Calculated properties

formula, functional, remark, log10(k_f/s⁻¹) at 200 °C, log10(k_f/s⁻¹) at 300 °C, log10(k_f/s⁻¹) at 400 °C, log10 of the backward rate constant in site⁻¹ s⁻¹ at 300 °C and unit coverages
the reaction PH* → H* + P* on Al-terminated RuAl(100), harmonic transition-state theory on rev-vdW-DF2, this method missed its lab check on barriers, 12.1, 12.3, 12.4, 6.1